DFT results

crystal & symmetry & functional & calculated onset above band gap [eV] & onset of direct absorption at 10 per μm [eV] & direct absorption at 589 nm [per μm] & efficiency of an ideal solar cell 0.5 μm thick by direct absorption [%] \\
\hline
monoclinic Rb4MgCdPb2 & C2/m & r2SCAN shifted to the HSE06 gap + SOC & 0.41 & 1.11 & 58 & 0.8 \\
orthorhombic CsRb2InP2 & Ibam & r2SCAN+rVV10 shifted to the HSE06 gap & 0.18 & 2.25 & 8.0 & 27.5 \\